When KCoMnF7 (space group P-1) is calculated with r2SCAN+U, the maximum local magnetic moment is 2.57 μB, the net magnetization is 0.00 T and the E(lowest non-FM order) − E(FM) is -1 meV per magnetic atom. We ran r²SCAN on Li<sub>4</sub>TiTcO<sub>6</sub> (space group C2/m, No. 12) and found that its maximum local magnetic moment is 1.64 μB, its net magnetization is 0.00 T and its E(lowest non-FM order) − E(FM) is -36.3 meV per magnetic atom.